PBEsol predicts that HfAg (space group No. 129) has a ΘD (elastic) of 269.6 K.